With r²SCAN ΔSCF on r²SCAN+rVV10 geometries, we obtain for a surface N atom (bonded to 2 Si, and to Si of the adsorbate; 0.2 Å below the adsorbate-free surface's top heavy atom) beside the adsorbed product of the step SiCl3* → SiCl2* + Cl* (earlier: Si2Cl6 dissociates at its bond to SiCl3; SiCl3 = trichlorosilyl) on bare β-Si3N4 (0001) surface (coverage 0.67 per nm²) (remark: its lab check passed, but had no case like this; the surface is metastable, as it has a lower form; the product may have lower forms) a BE(N 1s) relative to E_vac of the surface prior to adsorption (single-line experimental calibration) of 403.52 eV, a N 1s binding energy shift relative to the substrate peak of 0.88 eV, an initial-state contribution to the substrate-referenced nitrogen 1s binding-energy shift of 1.24 eV and a final-state term of ΔE_B(N 1s) relative to the substrate peak of -0.36 eV.

Calculations on an N atom (bonded to 2 C and Si) of intact adsorbed SiH2(NMe2)2 on amorphous HfO2 with 6.7 OH per nm² (coverage 0.84 per nm²) with HSE06 ΔSCF on r²SCAN+rVV10 geometries (remark: its lab check passed, but had no case like this; one small patch, and a learned potential made the glass) yield a BE(N 1s) relative to E_vac of the surface prior to adsorption (single-line experimental calibration) of 403.41 eV.

With r²SCAN ΔSCF on r²SCAN+rVV10 geometries, we obtain for an N atom (in C4H13N2Si; bonded to 2 C and Si, and to Ga of the surface) of reacted SiH(NMe2)3 (split into C4H13N2Si (on Ga and N) and C2H6N (on Ga)) on pristine GaN(10-10) (coverage 1.01 per nm²) (remark: its lab check passed, but had no case like this; other products may be lower) a BE(N 1s) relative to E_vac of the surface prior to adsorption (single-line experimental calibration) of 404.58 eV, a N 1s binding energy shift relative to the substrate peak of 2.79 eV, an initial-state contribution to the substrate-referenced nitrogen 1s binding-energy shift of 1.79 eV and a final-state term of ΔE_B(N 1s) relative to the substrate peak of 1.00 eV.

Calculations on an N atom (in C6H18N3Sn; bonded to 2 C and Sn, and to Ge of the surface; one of 2 alike) of reacted Sn(NMe2)4 (split into C6H18N3Sn (on Ge) and C2H6N (on Ge)) on clean Ge(100)-p(2×2) surface with asymmetric dimers (coverage 0.78 per nm²) with r²SCAN ΔSCF on r²SCAN+rVV10 geometries (remark: its lab check passed, but had no case like this; other products may be lower) yield a BE(N 1s) relative to E_vac of the surface prior to adsorption (single-line experimental calibration) of 403.61 eV.